* NaCl-type GaN: a photovoltaic cell's simulation (drift-diffusion, with HSE06's gap and AMSET on r²SCAN's bands) monochromatic cell efficiency η at 405 nm 0.00 %